Calculated properties

r²SCAN gives Al4Au3Mg2Sr2Zn (#8) (using the Sr2Mg2ZnAu3Ga4 cell parameters) an avg. NN distance rNN of 2.759 Å and a first-shell ⟨d⟩ at the Al site of 2.692 Å.
HSE06 predicts that Cd3O8Pb5 (#8) (using the Sr3Pb5O8 cell parameters) has an avg. NN distance rNN of 2.185 Å and a mean bond length between the Cd site and its 6 nearest neighbours of 2.608 Å.
PBEsol predicts that LaMoN2 (#166) (using the InMoN2 cell parameters) has an avg. NN distance rNN of 2.271 Å and a mean bond length between the La site and its 12 nearest neighbours of 2.821 Å.
r²SCAN gives InSc2Se (#166) (uniaxial strain ∥ [11-20]: +3%, transverse dimensions constant) an avg. NN distance rNN of 2.780 Å, a minimum first-shell coordination distance d_min of In of 3.033 Å and a maximum distance from In to its first-shell neighbors of 3.067 Å.
PBEsol gives MgFe3O4 (Pm-3m) (spins 120° order) an avg. NN distance rNN of 2.122 Å.
r²SCAN predicts that NiTlSe (C2/m) (on the lattice of PtTlSe) has an avg. NN distance rNN of 2.475 Å and a first-shell ⟨d⟩ at the Ni site of 2.373 Å.
r²SCAN gives RhRuTiTl (#216) (using the TiRuRhAl cell parameters) an avg. NN distance rNN of 2.621 Å and a mean bond length between the Tl site and its 8 nearest neighbours of 2.621 Å.
r²SCAN predicts that lanthanum ferrite (LaFeO3) (#74) (biaxially strained by +1.6% in the (001) plane, cell otherwise fixed) has an avg. NN distance rNN of 2.102 Å, a minimum first-shell coordination distance d_min of La of 2.372 Å and a maximum distance from La to its first-shell neighbors of 3.236 Å.
r²SCAN gives Ag5Al4 (#2) (uniaxial strain ∥ [001]: +1.5%, transverse dimensions constant) an avg. NN distance rNN of 2.759 Å, a minimum first-shell coordination distance d_min of Ag of 2.742 Å and a maximum distance from Ag to its first-shell neighbors of 2.978 Å.
r²SCAN gives Lu4ZrAg5 (P4/mmm) (+3.6% shear strain between [001] and [110]) an avg. NN distance rNN of 2.984 Å, a minimum first-shell coordination distance d_min of Zr of 2.943 Å and a maximum distance from Zr to its first-shell neighbors of 3.063 Å.
rev-vdW-DF2 gives MoS2Se2Ta (#187) (using the MoVS2Se2 cell parameters) an avg. NN distance rNN of 2.489 Å and a mean bond length between the Ta site and its 6 nearest neighbours of 2.456 Å.
r²SCAN+D3(BJ) gives Ti2SnSe6 (P-31m) (on the lattice of Hf2SnSe6) an avg. NN distance rNN of 2.617 Å and a mean bond length between the Ti site and its 6 nearest neighbours of 2.604 Å.